Computed values

Within r²SCAN+rVV10, TaS2 in C2/m is found to have a σ_abs/V for a small spherical nanoparticle in water at λ = 400–700 nm of 25 μm²/μm³ and a σ_abs/V for a small spherical nanoparticle in water at λ = 700–1350 nm of 5.7 μm²/μm³. tetragonal Y2ZnGa in P4/mmm was studied in r2SCAN meta-GGA, where its σ_abs/V for a small spherical nanoparticle in water at λ = 400–700 nm equals 13 μm²/μm³ and its σ_abs/V for a small spherical nanoparticle in water at λ = 700–1350 nm equals 3.5 μm²/μm³. Within r2SCAN meta-GGA, rhombohedral BaPdPtZn in R3m is found to have a σ_abs/V for a small spherical nanoparticle in water at λ = 400–700 nm of 21 μm²/μm³ and a σ_abs/V for a small spherical nanoparticle in water at λ = 700–1350 nm of 7.4 μm²/μm³. Within r2SCAN meta-GGA, monoclinic Cu8Au3 in C2/m is found to have a σ_abs/V for a small spherical nanoparticle in water at λ = 400–700 nm of 28 μm²/μm³ and a σ_abs/V for a small spherical nanoparticle in water at λ = 700–1350 nm of 1.8 μm²/μm³.